Computed values

(311) rock-salt gallium nitride surface in Fm-3m, #225, top layer half a plane of N, then Ga; DFT-r2SCAN; surface energy 1.30 J/m2
alpha-vanadium pentoxide, vanadium interstitial; DFT-HSE06 (remark: further charges may be stable); transition level above valence band (+5/+3) 1.23 eV; transition level below conduction band (+5/+3) 2.14 eV; transition level above valence band (+3/+2) 1.88 eV; transition level below conduction band (+3/+2) 1.49 eV; transition level above valence band (+2/+1) 2.44 eV; transition level below conduction band (+2/+1) 0.93 eV
gamma-indium monoselenide in R3m, #160, substitutional P on the Se site (P<sub>Se</sub>), 3a site at (0, 0, 0.28); r²SCAN+rVV10 with HSE06 band edges; transition level above valence band (0/-1) 0.05 eV; transition level below conduction band (0/-1) 1.09 eV
(241) Ca<sub>3</sub>MgTe<sub>4</sub> surface in Cmmm, #65, top layer Ca<sub>2</sub>Te<sub>2</sub> (out of Ca<sub>3</sub>MgTe<sub>4</sub>), then Ca<sub>3</sub>MgTe<sub>4</sub>, from the bulk band edges; r²SCAN+rVV10; ionization energy 4.55 eV